Simulation summary

Calculations on the Cu<sub>Zn</sub> defect in trigonal CdHgZnS<sub>3</sub> (P3m1) (biaxially strained by +2% in the ordered crystal's own (0001) plane, 1 out of 4) with PET-OMat-S (machine-learned potential) yield an energy of substitution of 1.61 eV.
Calculations on the Al<sub>Sn</sub> defect (next to 1 C) in monoclinic Sn<sub>2</sub>CGe (Cm) (site fraction 1/18) with DFT-r2SCAN yield an energy of substitution of -0.92 eV.
With PET-OMat-S+D3(BJ) (machine-learned potential), we obtain for the S<sub>P</sub> defect (site 2 of 4) in monoclinic Al<sub>6</sub>P<sub>4</sub>AsSb (Cm) (site fraction 1/12) an energy of substitution of -0.46 eV.
Calculations on the Si<sub>As</sub> defect (site 2 of 3) in monoclinic Ga<sub>5</sub>AlP<sub>3</sub>As<sub>3</sub> (Pm) (site fraction 1/6) with DFT-PBEsol yield an energy of substitution of 1.57 eV.
With rev-vdW-DF2, we obtain for Sb substituting for Si in Hf2CSi (Pmn21) (1 in 8) (remark: doubtful: it includes the strain energy of another functional's geometry) an energy of substitution of 0.20 eV.
With DFT (LDA), we obtain for the Cl<sub>O</sub> defect (site 3 of 3) in orthorhombic Ta<sub>2</sub>O<sub>5</sub> (Cmmm) (site fraction 1/20) (remark: doubtful: it includes the strain energy of another functional's geometry) an energy of substitution of 3.50 eV.
Calculations on Ag substituting for Cu in CuCr2Se4 (I41/amd) (1 in 4) with DFT-PBE (remark: doubtful: it includes the strain energy of another functional's geometry) yield an energy of substitution of 0.38 eV.
Calculations on Zn substituting for Al in Ti4CdAlC2 (P-6m2) (1 in 4) with DFT-PBEsol (remark: doubtful: it includes the strain energy of another functional's geometry) yield an energy of substitution of 0.65 eV.
Calculations on the Cd<sub>Ga</sub> defect in rhombohedral In<sub>3</sub>GaO<sub>6</sub> (R3) (site fraction 1/4) with DFT-PBEsol (remark: doubtful: it includes the strain energy of another functional's geometry) yield an energy of substitution of 3.87 eV.
Calculations on the Zr<sub>Nb</sub> defect in trigonal SbNbS<sub>4</sub> (P3m1) (site fraction 1/4) with DFT (LDA) (remark: doubtful: it includes the strain energy of another functional's geometry) yield an energy of substitution of -1.66 eV.
With PET-OMat-S (machine-learned potential), we obtain for the Al<sub>Si</sub> defect (site 1 of 2) in 4H-SiC (P6<sub>3</sub>mc) (site fraction 1/16) an energy of substitution of 1.41 eV.
With PET-MAD-S 1.6 (machine-learned potential), we obtain for the Ca<sub>La</sub> defect in rhombohedral La<sub>2</sub>Zn<sub>17</sub> (R-3m) (site fraction 1/4) an energy of substitution of 0.74 eV.
Calculations on In substituting for Zn (site 2 of 2) in MgCdZn2S4 (R3m) (1 in 8) with DFT-PBE (remark: doubtful) yield an energy of substitution of 1.42 eV.
Calculations on the Ag<sub>Mg</sub> defect in rhombohedral MgSc<sub>4</sub>CdAl<sub>2</sub> (R-3m) (site fraction 1/4) with PET-MAD-S 1.6 (machine-learned potential) yield an energy of substitution of -0.37 eV.
With DFT (LDA), we obtain for the Zn<sub>Al</sub> defect (next to 4 As) in tetragonal Al<sub>5</sub>P<sub>3</sub>As<sub>2</sub> (I-4m2) (site fraction 1/25) (remark: doubtful: it includes the strain energy of another functional's geometry) an energy of substitution of 1.46 eV.
Calculations on the C<sub>N</sub> defect (next to 1 Nb and 5 Zr) in orthorhombic Zr<sub>3</sub>NbN<sub>4</sub> (Cmmm) (site fraction 1/16) with DFT-PBEsol yield an energy of substitution of 1.65 eV.
With DFT-PBEsol, we obtain for the In<sub>Ti</sub> defect in tetragonal ZrTiO<sub>4</sub> (I-4m2) (site fraction 1/5) (remark: doubtful: it includes the strain energy of another functional's geometry) an energy of substitution of 6.97 eV.
With revPBE, we obtain for the As<sub>S</sub> defect (site 1 of 3) in rhombohedral ZnS (R3m) (site fraction 1/12) (remark: doubtful: it includes the strain energy of another functional's geometry) an energy of substitution of 2.30 eV.
With MS2, we obtain for the point defect Pb$_{\mathrm{Ga}}$ in ordered In$_{0.25}$Ga$_{0.25}$Al$_{0.5}$N (P-42m, no. 111) (1 in 4) (remark: doubtful: it includes the strain energy of another functional's geometry) an energy of substitution of 3.54 eV.
Calculations on the Cd<sub>Ga</sub> defect in trigonal InGaSe<sub>2</sub> (P-3m1) (doped at 1 in 8, biaxially strained by -1.2% in the (0001) plane) with PBE+D3(BJ) (remark: doubtful) yield an energy of substitution of 0.86 eV.
With DFT-PBE, we obtain for Ti substituting for In (next to 4 As) in In2GaPAs2 (Imm2) (1 in 10) an energy of substitution of 0.04 eV.
Calculations on the Al<sub>Si</sub> defect in α-SrSi<sub>2</sub> (site fraction 1/16) with r2SCAN+rVV10 (remark: doubtful: it includes the strain energy of another functional's geometry) yield an energy of substitution of 0.09 eV.
Calculations on the P<sub>Ge</sub> defect in rhombohedral GeSi<sub>7</sub> (R3m) (site fraction 1/4) with SCAN (remark: doubtful: it includes the strain energy of another functional's geometry) yield an energy of substitution of 0.21 eV.
Calculations on the As<sub>S</sub> defect (next to 3 Mo) in hexagonal TiMoS<sub>4</sub> (P-6m2) (site fraction 1/16) with TPSS (remark: doubtful: it includes the strain energy of another functional's geometry) yield an energy of substitution of 1.68 eV.
Calculations on Si substituting for As (site 1 of 2) in Na2LiGaAs2 (Cmce) (1 in 8) with PET-OMat-S (machine-learned potential) yield an energy of substitution of 1.86 eV.
Calculations on the Si<sub>As</sub> defect (site 2 of 3) in rhombohedral Ga<sub>5</sub>P<sub>2</sub>As<sub>3</sub> (R3m) (site fraction 1/12) with r2SCAN+D3(BJ)-ATM (remark: doubtful: it includes the strain energy of another functional's geometry) yield an energy of substitution of 1.58 eV.
Calculations on the Sb<sub>Si</sub> defect in rhombohedral Cd<sub>2</sub>GeSiO<sub>6</sub> (R3) (site fraction 1/4) with DFT (LDA) (remark: doubtful: it includes the strain energy of another functional's geometry) yield an energy of substitution of 4.93 eV.
With DFT-PBE, we obtain for the O<sub>N</sub> defect (site 2 of 2) in delta-MoN (P6<sub>3</sub>mc) (site fraction 1/16) an energy of substitution of -1.21 eV.
Calculations on the Ga<sub>Si</sub> defect in beta-tin Si (site fraction 1/32) with MACE-MPA-0 (machine-learned potential) yield an energy of substitution of 0.18 eV.
Calculations on the P<sub>Te</sub> defect (site 1 of 2) in epsilon-GaTe (P-6m2) (site fraction 1/16) with rev-vdW-DF2 (remark: doubtful) yield an energy of substitution of 0.59 eV.
Calculations on the Cl<sub>S</sub> defect (next to 3 Mo) in trigonal WMoS<sub>2</sub>Se<sub>2</sub> (P3m1) (doped at 1 in 8, biaxially strained by -1.5% in the (0001) plane) with optB88-vdW (remark: doubtful: it includes the strain energy of another functional's geometry) yield an energy of substitution of 0.98 eV.
Calculations on Si substituting for As (site 3 of 3) in In6PAs5 (P2) (1 in 10) with WC (remark: doubtful: it includes the strain energy of another functional's geometry) yield an energy of substitution of 1.42 eV.